First-principles data

## PbCsClF2 (P4mm)
r2SCAN meta-GGA results
volume: 28 Å³ per atom

## ReMgSc2 (P4/mmm)
r2SCAN meta-GGA results
volume: 21 Å³ per atom